Simulation summary

LuAlB2O6 (C2/c), interstitial H | DFT (r2SCAN) | volume occupied by a single inserted H atom: 8.9 Å3 | H-induced change in net cell magnetic moment (one atom added): 1 μ_B
GdLiO2 (Pnma, orthorhombic), point defect H(i) | DFT (r2SCAN) | volume occupied by a single inserted H atom: 3.7 Å3 | H-induced change in net cell magnetic moment (one atom added): 1 μ_B